With harmonic transition-state theory on RPBE//rev-vdW-DF2, we obtain for the reaction Ru(CH2CHCHCH2)(PhEt)* → Ru(CH2CHCHCH2)* + PhEt* on Ru(0001) precovered with 0.6 PhEt per nm² (1.59 nm² cell, PhEt: ethylbenzene) (remark: may be too fast, as any rise to the separated fragments isn't counted; the reactant is unbound in this method, so this means little) a log10(k$_1$/s⁻¹), forward step, T = 200 °C of 13.0, a log10(k$_1$/s⁻¹), forward step, T = 300 °C of 13.1 and a log10(k$_1$/s⁻¹), forward step, T = 400 °C of 13.1.

With r²SCAN+rVV10, we obtain for an K adatom on suspended graphene with a V$_4$ vacancy (a C atom plus its three nearest neighbours) (relaxed adsorbed position, 68 atoms per periodic cell of the sheet) a Φ (atom side) of 3.88 eV.

Calculations on Be substituting for In at an intrinsic stacking fault (ISF) on (111) in In1 Sb1 [No. 216] (-1 charge state, referenced to the corresponding bulk site on the energetically favored side of the polar fault) with r²SCAN (VASP) (remark: not checked against measurements; uncertain by about 0.005 eV from the potential step across the fault) yield an E$_{seg}$ (hexagonal stacking, 0.5 Å from the fault midplane toward the cation face) of 0.058 eV, a relative defect energy ΔE at a hexagonal (h) site 3.3 Å from the fault mid-plane towards the anion-polar face of 0.045 eV, an E$_{seg}$ (cubic stacking, 4.3 Å from the fault midplane toward the cation face) of 0.020 eV and a site energy at 7.1 Å from the fault center toward the anion face (cubic stacking) of 0.010 eV.

Calculations on the reaction Si2H6* + Br* → SiH3SiH2* + HBr* on Si-terminated C54-TiSi2(111) precovered with 8.8 Br per nm² (periodic surface cell of 1.36 square nanometres) with harmonic transition-state theory on optB88-vdW//rev-vdW-DF2 (remark: the same calculation in rev-vdW-DF2 missed its lab check on clean surfaces' barriers; the surface itself rearranges; the layer has a lower arrangement that the search missed; the barrier may be too high, as the path starts above the reactants' lowest state; the layer rearranges into a lower form than its reference; the search may have missed a lower arrangement of the layer; may include a further rebuilding of the surface; the layer is metastable) yield a log10 of the forward rate coefficient in s⁻¹ per surface site at 200 °C, for unit coverages of the reactants of -11.8, a log10 of the forward rate coefficient in s⁻¹ per surface site at 300 °C, for unit coverages of the reactants of -7.8 and a log10 of the forward rate coefficient in s⁻¹ per surface site at 400 °C, for unit coverages of the reactants of -5.0.

With RPBE on rescaled r²SCAN geometries, we obtain for the B-B pair (interstitial B) in Cu [Fm-3m] (108-site supercell, 1.75 Å apart, sharing 2 host neighbours, each B beside 6 Cu) (remark: not checked against measurements; the lone B has another site of nearly the same energy; the interaction reaches far, so further shells and periodic images may matter) a pair binding energy (positive when binding is favorable) of 0.375 eV.

Calculations on an O atom (bonded to 2 In and 2 Zn at 1.95 to 2.27 Å) in amorphous InGaZnO$_4$ generated with a cooling rate of 270 K/ps (sample 2, generated by quenching, no defect introduced) with LAK on r²SCAN geometries (remark: such values missed their lab check; a learned potential made the glass) yield an electric quadrupole coupling constant C_Q of the O-17 nucleus of 2.33 MHz.

With r²SCAN-D4//ωB97X-D3(BJ), we obtain for the gas-phase ion-pair formation e⁻ + V(OH) → V⁺ + OH⁻ + e⁻ (remark: not checked against measurements) a thermochemical threshold at 0 K of 9.72 eV.

Calculations on N1 Ta1 [No. 187] (structure type WC, [0001] tensile test with a constant 2 GPa equal triaxial tensile prestress, otherwise relaxed, stress and strain zeroed after prestressing) with DFT (r2SCAN) (remark: past the first instability in r2SCAN) yield a dilatation at 17.5% applied strain in tension of 13.7 %, a dilatation at 20% applied strain in tension of 16.0 %, a dilatation at 22.5% applied strain in tension of 18.3 %, a dilatation at 25% applied strain in tension of 20.7 %, a dilatation at 27.5% applied strain in tension of 23.2 % and a dilatation at 30% applied strain in tension of 25.8 %.